r2SCAN gives AgLa2Y (P4mm) (lattice parameters set to MgLa2Y values) a computed bandgap energy of 0.00 eV.